DFT results

DFT (r2SCAN) predicts that ZrNi2BeBC (I4mm) has a magnetic moment of 0.0 Bohr magnetons per atom.
r2SCAN+rVV10 gives orthorhombic calcium yttrium silicide Ca₂YSi₅ (Amm2, orthorhombic) a magnetic moment of 0.0 Bohr magnetons per atom.
r2SCAN+rVV10 gives rhombohedral Bi₂C₃O₉ (R3m, rhombohedral) a magnetic moment of 0.0 Bohr magnetons per atom.
r2SCAN+rVV10 gives orthorhombic IrTeSe (Pnma, orthorhombic) a magnetic moment of 0.0 Bohr magnetons per atom.
r2SCAN+D3 gives hexagonal Mo₄BS₈Br₃ (P-6, hexagonal) a magnetic moment of 0.0 Bohr magnetons per atom.
r2SCAN+rVV10 gives cubic lanthanum copper bismuth antimonide La₃Cu₃Bi₂Sb₂ (I2₁3, cubic) a magnetic moment of 0.0 Bohr magnetons per atom.
hybrid DFT (HSE06) predicts that triclinic KCN₃ (P1, triclinic) has a magnetic moment of 0.0 Bohr magnetons per atom.
DFT (r2SCAN) gives cubic niobium antimonide Nb₃Sb (Pm-3n, cubic) a magnetic moment of 0.0 Bohr magnetons per atom.
r2SCAN+rVV10 gives orthorhombic erbium gallium silicide Er₁₁Ga₂Si₁₀ (Immm, orthorhombic) (remark: 4f moments left out) a magnetic moment of 0.0 Bohr magnetons per atom.
r2SCAN+rVV10 predicts that cubic intermetallic CuZnSn (F-43m, cubic) has a magnetic moment of 0.0 Bohr magnetons per atom.
DFT (r2SCAN) predicts that tetragonal AgNa₂PS₄ (I-4, tetragonal) has a magnetic moment of 0.0 Bohr magnetons per atom.
r2SCAN+rVV10 predicts that trigonal barium praseodymium phosphide Ba₃Pr₄P₅ (P-3m1, trigonal) (remark: 4f moments left out; the magnetic order is undecided) has a magnetic moment of 0.1 Bohr magnetons per atom.
r2SCAN+U predicts that monoclinic NiCl₂O₆ (P2₁/c, monoclinic) has a magnetic moment of 0.2 Bohr magnetons per atom.
DFT (r2SCAN) predicts that monoclinic sodium lithium silicide NaLiSi₂ (C2/c, monoclinic) has a magnetic moment of 0.0 Bohr magnetons per atom.
hybrid DFT (HSE06) predicts that calcite-type FeBO₃ has a magnetic moment of 0.0 Bohr magnetons per atom.
DFT (r2SCAN) predicts that rhombohedral lanthanum yttrium gallium oxide La₅Y₂Ga₇O₂₁ (R3, rhombohedral) has a magnetic moment of 0.0 Bohr magnetons per atom.